Simulation summary

L12 Pt3Sn (space group Pm-3m), (110) surface by r2SCAN meta-GGA -> work function 4.92 eV
trigonal KY2SbTe2 (space group P-3m1, no. 164) by r2SCAN+rVV10 -> theoretical band gap 0.52 eV
tetragonal VBO4 (space group I-4, no. 82) by DD-r2SCANH -> theoretical band gap 5.93 eV
tetragonal Nb5Ge2P (space group I4/mcm, no. 140) by r2SCAN meta-GGA -> formation energy -0.64 eV per atom
rhombohedral Tl2CdO2 (space group R-3m, no. 166) by r2SCAN meta-GGA -> net magnetic moment 0.00 μB per atom
tetragonal HfVO4F(0 0 1) slab (space group P4/n, no. 85) by r2SCAN+rVV10 -> ionization potential 8.89 eV
trigonal Ni2PtIn2Ga4 (space group P-3m1, no. 164) by r2SCAN meta-GGA -> density 8.86 g/cm³, energy above competing phases 58 meV/atom, cohesive energy 3.85 eV/atom, states at Fermi level 0.30 per eV per atom
cubic Ir7Cu (space group Fm-3m, no. 225) by r2SCAN meta-GGA -> net magnetic moment 0.00 μB per atom